HSE06 predicts that Pb7CdTi8O24 (Pm-3m, #221) (remark: with spin-orbit coupling) has a formation energy with respect to competing phases of 76 meV atom⁻¹. r2SCAN+rVV10 gives Tl4As2S5 (Cm, #8) (remark: with spin-orbit coupling) a formation energy with respect to competing phases of 41 meV atom⁻¹.